1. rock-salt PbSe (#225), -2% biaxial strain in the (111) plane: PET-OMAD-S (machine-learned potential) lowest optical phonon at the zone centre (negative if imaginary) 45.36 cm⁻¹
2. ZrNF (#216): DFT (PBEsol) lowest optical phonon at the zone centre (negative if imaginary) 258.7 cm⁻¹, mean electronic relative permittivity 6.832